Q: What does PET-OMat-S (machine-learned potential) give for FePt2Pd (space group Pmmm, no. 47)?
A: The modulus of rigidity (Hill average) is 92.11 GPa, the VRH-averaged elastic modulus E is 195.4 GPa, the Poisson's ratio from the Hill-averaged bulk and shear moduli is 0.061, the longitudinal wave speed cL in a polycrystal is 3.495 km s⁻¹, the transverse elastic wave velocity in the polycrystal is 2.390 km s⁻¹ and the θD from elastic constants is 320.0 K.

Q: What does SevenNet-0 (machine-learned potential) give for CoNiAl6 (space group R3m)?
A: The modulus of rigidity (Hill average) is 31.73 GPa, the VRH-averaged elastic modulus E is 85.54 GPa, the elastic tensor component C11 is 157.8 GPa, the elastic tensor component C12 is 87.07 GPa, the elastic tensor component C13 is 62.20 GPa and the elastic tensor component C33 is 121.0 GPa.

Task: estimate the HSE06 result for CsYbBr3 (space group Pm-3m, no. 221).
Answer: modulus of rigidity (Hill average) 12.93 GPa, VRH-averaged elastic modulus E 32.64 GPa, elastic tensor component C11 51.18 GPa, elastic tensor component C12 8.67 GPa, elastic tensor component C44 9.16 GPa and Poisson's ratio from the Hill-averaged bulk and shear moduli 0.262

Q: What does PET-OMAD-S (machine-learned potential) give for LaYSbP (space group R3m, no. 160)?
A: The modulus of rigidity (Hill average) is 30.13 GPa, the VRH-averaged elastic modulus E is 78.66 GPa, the elastic tensor component C11 is 102.4 GPa, the elastic tensor component C12 is 38.34 GPa, the elastic tensor component C13 is 58.09 GPa and the elastic tensor component C33 is 94.30 GPa.